Computed values

We ran DFT-r2SCAN on the (11-20) facet of ZrTa2NbN4 [No. 187] (thickness t = 7.5 Å) and found that its near-Fermi-level density of states (DOS, window half-width ≈ 0.2 eV) is 0.553 states/eV per atom. When an isolated sheet of PtSe2Br2 [No. 12] (number of layers: 2) is calculated with HSE06+D3, the EA is 5.2 eV.